Computed values

r²SCAN+rVV10 gives LiAlF4 [P2_1/c] a net magnetic moment μ of 0.00 μ_B/atom.
PBEsol gives Nb2ZnN [P6_3/mmc] a shear modulus μ of 93 GPa and a Young's modulus of 239 GPa.
r2SCAN predicts that AuTaO3 [C2/m] has a calculated minimum direct band gap of 1.78 eV.
HSE06 predicts that HgZn2SbI3 [Pmm2] has a calculated bandgap of 1.28 eV.
HSE06 predicts that AgNiCoO4 [P2_1] (temperature: 300) has a κ_L along the highest-κ_L direction (BTE, HSE06, 300 K) of 65.70 W m-1 K-1, a κ_L,avg (300 K, isotopically pure, BTE, HSE06) of 48.92 W m-1 K-1, a relative contribution of four-phonon processes to the scattering of heat-carrying modes at 300 K, from the Boltzmann transport equation with HSE06 of 7.2 %, a phonon mean free path at 50% cumulative lattice thermal conductivity at 300 K (BTE, HSE06) of 56.5 nm, an aa component of the lattice thermal conductivity tensor at 300 K (phonon Boltzmann equation, DFT-HSE06) of 65.70 W m-1 K-1 and a lattice contribution to the thermal conductivity along b at 300 K (Boltzmann transport, HSE06 hybrid functional) of 10.69 W m-1 K-1.
r2SCAN predicts that Cd2TaNbO6 [Ima2] has a heat of formation of -2.33 eV per atom.
the Bethe-Salpeter equation (on r²SCAN's bands) gives KSbO2 [C2/c] (gap: G0W0) a Bethe-Salpeter binding energy E_b of the first singlet exciton of 0.483 eV, an energy spacing from the lowest singlet exciton (S_1) to the first nondark one of 345 meV and a singlet–triplet exchange splitting of the lowest exciton of 270.4 meV.
r2SCAN gives CaMgAlCN [P3m1] a heat of formation of -0.64 eV per atom.
r²SCAN, from the Fermi surface predicts that V5PS3 [Cm] has a mean intraband plasma frequency of 1.77 eV.
rev-vdW-DF2 gives HfSe [R-3m] a crystal density of 9.04 g cm⁻³, an energy above the lowest-energy combination of other phases of 437 meV atom⁻¹ and a density of states at the Fermi level of 0.95 per eV per atom.
r2SCAN predicts that BeP2 [Pna21] has a shear modulus μ of 66 GPa and a Young's modulus of 158 GPa.
r²SCAN+rVV10 predicts that InSiTe3 [P-31m] has a calculated bandgap of 0.65 eV.